Calculations on triclinic ordered Ir2Te1.25S1.75 [P1] with r2SCAN-L (remark: doubtful: it includes the strain energy of another functional's geometry) yield a mixing enthalpy with respect to Pbcn Ir2S3 and Pbcn Ir2Te3 of 165.4 meV per atom.
Calculations on Ir8Te9S3 [P1] with DFT (LDA) (remark: doubtful: it includes the strain energy of another functional's geometry) yield a mixing enthalpy with respect to Pbcn Ir2S3 and Pbcn Ir2Te3 of 112.4 meV per atom.